trigonal NaSr2Ta3O9 (No. 164), neutral V_Ta center (site 2 of 2), 30 atoms per supercell
functional: r2SCAN
D(E) averaged from about 0.4 eV below to about 0.4 eV above E_F: 0.356 states/eV per atom

cubic LiTaIrAl (No. 216), neutral V_Ta center, 32 atoms per supercell
functional: r2SCAN
mean outward NN displacement Δr around the defect: -0.330 Å
max. displacement of host atoms: 0.767 Å

monoclinic ordered Ga0.25Al0.75P0.25Sb0.75 (No. 6)
functional: HSE06
calculated widest band gap in the vicinity of the Fermi level: 0.926 eV
calculated HOMO-LUMO gap: 0.926 eV

Tl4InI5 (Immm)
functional: r2SCAN+rVV10
remark: doubtful
directionally averaged hole effective mass (harmonic mean): 0.468 m0

ordered Hf0.25Zr0.25Ti0.5Se2, As_Se center (next to 2 Ti and 1 Zr) in a sheet, 1 of 32 replaced
functional: HSE06
remark: doubtful: a missing or small moment may come from starting with too little spin, or none
E_vac − E_F: 6.00 eV

thortveitite-type Lu2Si2O7, Mo_Si center, 1 of 6 replaced
functional: PBEsol
M_tot per cell: 2 μ_B
largest local magnetic moment (spin contribution): 1.011 μ_B

SrCaAg2, (110) film, about 11 Å thick, with Mg for the outermost Ca
functional: PBEsol
E_vac − E_F: 2.83 eV

Cd7Se5Te2 (R3m), Hg substituting for Cd (site 7 of 7), 1 in 21
functional: r2SCAN
ΔE_sub: 0.97 eV

tetragonal LuPb2 (No. 139), (101)-oriented surface, 10.9-Å-thick slab
functional: HLE17
remark: doubtful
D(E) averaged from about 0.2 eV below to about 0.2 eV above E_F: 0.753 states/eV per atom

AgNCO (R-3)
functional: HLE16
calculated widest band gap in the vicinity of the Fermi level: 4.067 eV
calculated HOMO-LUMO gap: 4.067 eV

rhombohedral MnPtF6 (No. 148)
functional: mTASK
remark: not the ground state
magnetic moment per atom: 0.62 Bohr magnetons per atom

bridgmanite (MgSiO3) (No. 62), Pb_Mg center, 1 of 8 replaced
functional: TPSS
remark: doubtful: it includes the strain energy of another functional's geometry
ΔE_sub: 6.69 eV

hexagonal Co12Ni3Pd (No. 187)
functional: EAM (force field)
bulk elastic modulus: 183 GPa

Ba2Au2Sn (Immm), (100) surface, 9.5 Å film
functional: PBEsol
surface energy σ: 0.63 J/m2

rhombohedral YZrPSe (No. 160), (11-20)-oriented surface, 7.5-Å-thick slab
functional: PBEsol
surface energy σ: 1.42 J/m2

trigonal Sn2Si9C (No. 156)
functional: PBEsol
D(E) averaged from about 0.4 eV below to about 0.4 eV above E_F: 0.173 states/eV per atom